First-principles data

When PbHg6Te7 (space group R3m) is calculated with r²SCAN, the theoretical band gap Eg is 0.00 eV.
We ran PBEsol on KNaTa2O6 (space group Amm2, no. 38) (-1.5% (100) biaxial strain) and found that its strain energy is 9.950 meV per atom and its ⟨σ∥⟩ (tension positive) is -8.462 GPa.
We ran GW (G0W0@r2SCAN) on Sr2PbH8 (space group C2/m, no. 12) (in the unit cell of Sr2SnH8) and found that its theoretical band gap Eg is 2.78 eV.
When ordered Mg0.25Zn0.75Se (space group P-43m, no. 215) is calculated with LDA, the effective mass of electrons is 0.11 m_e.
When Ni3Sn (space group P63/mmc) (+1% uniaxial strain along [11-20]) is calculated with r²SCAN, the average lateral strain is -0.297 %.
When InGaAlTe3 (space group Cm, no. 8) is calculated with PET-MAD-S 1.6+D3(BJ) (machine-learned potential), the volume per atom is 32.3 Å³ per atom.
When Na4Ta3NbO12 (space group Im-3m) is calculated with HSE06, the volume per atom is 12.2 Å³ per atom.
When SrSn2Te3 (space group P-3m1, no. 164) is calculated with HSE12, the Debye temperature from elastic constants is 215.1 K.
We ran PBEsol+DMFT on BiVH6 (space group R-3) and found that its theoretical band gap Eg is 0.00 eV.
When UIrSb (space group F-43m, no. 216) is calculated with PBEsol, the bulk elastic modulus is 145 GPa.
When manganous oxide (space group Cm, no. 8) (under an applied pressure of 8 GPa) is calculated with PBEsol (remark: doubtful: it relaxed to a cell whose proportions differ from the given one's by over 8%), the magnetic moment per atom is 0.00 Bohr magnetons per atom.
We ran rev-vdW-DF2 on Fe8S4TeSe3 (space group I4mm) (+2.4% uniaxial strain along [100]) and found that its density of states within about 0.4 eV of the Fermi energy is 0.784 states/eV per atom, its strain energy is 2.354 meV per atom and its uniaxial stress (tension positive) is 2.001 GPa.